First-principles data

Calculations on trigonal Cs2Li2As (space group P-3m1) with r²SCAN, for the best-conducting or the mean polarisation yield a photon energy at which the interband ε2 reaches 1 for the best-conducting or the mean polarization of 0.87 eV and a lowest plasmon energy (best-conducting or mean polarization) of 0.85 eV.
Calculations on AuSbS (space group Pca21) with r²SCAN+D4 yield an enthalpy of formation of -0.2 eV/atom.
With r2SCAN, we obtain for NaLa(CO3)2 (space group Pmc21) an aa component of the lattice thermal conductivity tensor at room temperature (BTE with r2SCAN force constants) of 1.85 W m⁻¹ K⁻¹, a lattice thermal conductivity along the b axis at room temperature (BTE, r2SCAN) of 1.33 W m⁻¹ K⁻¹, a κL along c at room temperature (r2SCAN-BTE) of 1.92 W m⁻¹ K⁻¹, a phonon mean free path at 50% cumulative lattice thermal conductivity at room temperature (BTE, r2SCAN) of 13.6 nm, a Tr(κL)/3 of the isotopically pure material at room temperature (BTE, r2SCAN functional) of 1.72 W m⁻¹ K⁻¹ and a r2SCAN BTE 4ph share of heat-carrying phonon scattering at room temperature of 26.3 %.
With r2SCAN, we obtain for 1:2 ordered perovskite Ba3ZnTa2O9 a clamped-ion dielectric permittivity ε(∞) of 4.46, a lowest optical phonon frequency at Γ of 94 cm^-1 and an ω_max(Γ) with LO–TO splitting of 811 cm^-1.
Calculations on the (201) surface of Ba8In8O19 (space group Cm) with r2SCAN (remark: may be polar) yield a surface energy of 0.9 J m-2.
With r²SCAN+rVV10, we obtain for chalcopyrite BeSnP2 (temperature: 300) a maximum directional lattice thermal conductivity at room temperature from the Boltzmann transport equation with r2SCAN of 36.62 W m⁻¹ K⁻¹, a Tr(κL)/3 of the isotopically pure material at room temperature (BTE, r2SCAN functional) of 41.59 W m⁻¹ K⁻¹, a r2SCAN BTE 4ph share of heat-carrying phonon scattering at room temperature of 6.6 %, a phonon mean free path at 50% cumulative lattice thermal conductivity at room temperature (BTE, r2SCAN) of 420.4 nm, an aa component of the lattice thermal conductivity tensor at room temperature (BTE with r2SCAN force constants) of 36.62 W m⁻¹ K⁻¹ and a lattice thermal conductivity along the b axis at room temperature (BTE, r2SCAN) of 36.62 W m⁻¹ K⁻¹.
Calculations on hexagonal CaAg3Ga2 (space group P6/mmm) with Meep, on r²SCAN yield a wire-grid extinction ratio (ER) at λ = 365 nm of 13.4 dB and a TM transmittance of the wire-grid polarizer at 365 nm of 57 %.
Calculations on monoclinic Hf5O2N5 (space group C2/m) with r²SCAN with the coupling to phonons yield an electronic heat capacity coefficient γel (r2SCAN functional) of 2.97 mJ/(mol K²).
With r2SCAN, we obtain for Ba7Cu5 (space group C2/m) a London magnetic penetration depth of the defect-free crystal (r2SCAN plus any SOC correction) of 118 nm, a r2SCAN superconducting coherence length in the clean limit, including any spin-orbit correction of 605 nm, a λ⟨ω²⟩ of 22.9 meV² and a r2SCAN logarithmically averaged phonon energy ħω_log, with the spin-orbit coupling correction if any of 5.3 meV.
With r2SCAN, we obtain for orthorhombic Ba2UN3 (space group Cmme) a G of 33 GPa and a modulus of elasticity in tension of 84 GPa.
Calculations on hexagonal Ba3Pd2Au3 (space group P-62m) with r²SCAN, for the best-conducting or the mean polarisation (remark: above a zero of ε1 at 0.63 eV that is too damped to count) yield a lowest plasmon energy (best-conducting or mean polarization) of 8.17 eV.
With r²SCAN+U, we obtain for tetragonal Ca30FeVO32 (space group P4/mmm) a bulk modulus of 119 GPa.
With r2SCAN, we obtain for orthorhombic KAg3Zn2 (space group Cmcm) a mass per unit volume of 6.27 g/cm³, a decomposition energy (negative if stable) of -17 meV per atom, a cohesive energy (E_coh) of 2.12 eV/atom and a DOS(EF) of 0.22 per eV per atom.
Calculations on monoclinic Cu2SiS3 with r²SCANh yield a magnetization M of 0.0 μB per atom.
Calculations on monoclinic ZnWO4 (space group P2/c) with HSE06 yield a calculated bandgap of 4.5 eV.
With r²SCANh, we obtain for monoclinic La3AgO6 (space group P2/m) a static k value of 18.